IrNiAs (P4/nmm, #129) was studied in r2SCAN, where its calculated band gap with spin-orbit coupling equals 0.00 eV.
Within r2SCAN, Sc7Sb2Te2 (Imm2, #44) is found to have a calculated band gap with spin-orbit coupling of 0.00 eV.
Pt2LaSrAs2 (P-3m1, #164) was studied in r2SCAN, where its calculated band gap with spin-orbit coupling equals 0.00 eV.
Within r2SCAN, Zr4SnGe (P4/mcc) is found to have a calculated band gap with spin-orbit coupling of 0.00 eV.
GeI3Br4 (Amm2) was studied in r2SCAN+rVV10, where its calculated band gap with spin-orbit coupling equals 0.00 eV.
Within r2SCAN, Sc3HfC2S2 (P3m1) is found to have a calculated band gap with spin-orbit coupling of 0.00 eV.
Within r2SCAN, Sn2Sr5 (C2/c, #15) is found to have a calculated band gap with spin-orbit coupling of 0.00 eV.
Ga2Rh3Ta (P4/mmm, #123) was studied in r2SCAN, where its calculated band gap with spin-orbit coupling equals 0.00 eV.